Calculated properties

formula & symmetry & case & method & mean density of states in a window of roughly ±0.2 eV centred on EF [states/eV per atom] & average electron speed at the Fermi level [10⁵ m/s] & spin polarization around the Fermi energy [%] & highest spin magnetic moment among all atomic sites [μB] & strain energy per atom [meV atom⁻¹] & mean in-plane stress (negative in compression) [GPa] \\
\hline
TiAu2 & I4/mmm, tetragonal & +0.8% biaxial strain in the (001) plane & DFT-PBEsol & 0.607 & 1.974 & 33.49 & 0.217 & 1.640 & 2.175 \\